* La2RhIr (P2_1/m): r2SCAN meta-GGA real relative permittivity (n² − k²) at 633 nm 2.0, imaginary dielectric function ε2(633 nm) 27
* CsTl2SrCl5 (Immm): r2SCAN shifted to the HSE06 gap + SOC refractive index in the long-wavelength limit 1.78, electronic contribution to the dielectric constant 3.16, RI at 589 nm 1.82, long-wavelength refractive-index anisotropy 0.066, birefringence at a wavelength of 589 nm 0.074, Abbe coefficient 25
* SrPdPtBi2 (P2_1/m): r2SCAN+rVV10 elastic tensor component C44 20.0 GPa, elastic tensor component C55 15.8 GPa, elastic tensor component C66 19.7 GPa, elastic tensor component C15 9.3 GPa, elastic tensor component C25 -3.0 GPa, elastic tensor component C35 1.4 GPa
* Hf4CO (I4_1md): r2SCAN meta-GGA plasma frequency ωp 2.91 eV, Fermi-surface rms average of vF 4.29 ×10⁵ m/s, ρ0λ product 26.9 ×10⁻¹⁶ Ω m², minimum plasma frequency 2.52 eV, maximum plasma energy ħω_p 3.56 eV, ρ × λ (best axis) 17.7 ×10⁻¹⁶ Ω m²
* CdBi2 (I4_122): r2SCAN+rVV10 elastic tensor component C11 33.4 GPa, elastic tensor component C12 32.2 GPa, elastic tensor component C13 27.7 GPa, elastic tensor component C33 52.6 GPa, elastic tensor component C44 17.7 GPa, elastic tensor component C66 23.4 GPa
* Ba8PtO2 (C2/m): r2SCAN+rVV10 average volume per atom 49.0 Å3/atom
* TaRh2Pt6 (P42/mnm): r2SCAN meta-GGA average Ta Bader charge 1.85 e, average Rh Bader charge 0.00 e, average Pt Bader charge -0.31 e
* EuHfS3 (Pnma): r2SCAN meta-GGA bulk modulus 78 GPa
* Sr3Sn4Sb (I4/mcm): r2SCAN meta-GGA DOS-weighted average of E − EF over occupied Sb 5p states -1.14 eV
* Ba3Au2Sb2 (C2/m): r2SCAN+rVV10 formation enthalpy -0.99 eV per atom
* Zr5NiSb9 (P4/n): r2SCAN meta-GGA formation enthalpy -0.64 eV per atom
* Hf3ZrAu2 (P4mm): r2SCAN meta-GGA plasma frequency ωp 3.64 eV, Fermi-surface rms average of vF 5.55 ×10⁵ m/s, ρ0λ product 22.1 ×10⁻¹⁶ Ω m², minimum plasma frequency 3.05 eV, maximum plasma energy ħω_p 3.91 eV, ρ × λ (best axis) 19.1 ×10⁻¹⁶ Ω m²